compound & space group & case & functional & remark & isotropic hyperfine interaction parameter for tantalum-181 [MHz] \\
\hline
hafnium zirconate & Pc & Al$_{Hf}$–Ta$_{Hf}$ complex, polar orthorhombic phase, Hf and Zr in alternate (001) planes, charge -1, spin 1/2, about C1 symmetry, nucleus: Ta with 7 O at 1.97 to 2.34 Å, part of the defect and with the most spin & HSE06 & transition-metal guests' couplings missed their lab check; much of the isotropic part may be the PAW potential's error; the PAW potential made test molecules' isotropic parts too large; the orbital term is left out, and may be large; the isotropic part lacks core polarization; in a test radical the isotropic part was over 25% off the all-electron value & -471 \\